Computed values

DFT-r2SCAN run on magnesium monoxide finished: electron band mass = 0.37 m_0
DFT (LDA) run on InAl [Fd-3m] finished: N(E) within ~0.2 eV of EF = 0.468 states/eV per atom